Calculated properties

1. beta-Ga2O3 (space group C2/m), Zn–H complex (Zn_Ga–H_i), charge +1, spin 1/2, on the Ga site with 4 O at a mean 1.84 Å, about C1 symmetry, nucleus: Ga with 4 O at 1.81 to 1.91 Å, 1.91 Å from the atom with the most spin: PBEsol on HSE06 geometries e²qQ/h for ⁶⁹Ga 26.1 MHz, Voronoi spin population of the atom -0.004 electrons
2. GaN, In–vacancy complex (In_Ga–Va_Ga), charge -2, spin 1/2, about Cs symmetry, nucleus: Ga with 4 N at 1.85 to 1.99 Å, 3.84 Å from the atom with the most spin, mean of 2 alike: r2SCAN on HSE06 geometries e²qQ/h for ⁶⁹Ga -29.9 MHz, Voronoi spin population of the atom -0.001 electrons